{"compound": "low-density amorphous InGaZnO4 (5.53 g/cm³)", "system": "O atom (bonded to 2 In and 2 Zn; 3.96 Å from the defect) at interstitial H (charge +1; as a hydroxyl; nearest metals In at 2.6 Å, In at 2.6 Å, Ga at 2.8 Å, Zn at 3.1 Å and In at 3.1 Å)", "method": "HSE06 on r2SCAN geometries", "remark": "such values missed their lab check; a learned potential made the glass; includes a lasting rearrangement of the glass", "quadrupole coupling C_Q of ¹⁷O [MHz]": 2.22}